DFT results

Calculations on cyclo[CH₂CH₂CH₂CHCH]_ads → cyclo[CH₂CH₂CHCHCH]_ads + H_ads at the ruthenium (101̄1) surface with rev-vdW-DF2 yield a C-H bond length in the transition state (breaking bond) of 1.55 Å, a magnitude of the imaginary vibrational wavenumber at the saddle point, slab kept rigid of 879 cm^-1, a q_Bader(ads) at the TS of -0.35 e and a ΔZPE‡ (forward) of -0.18 eV.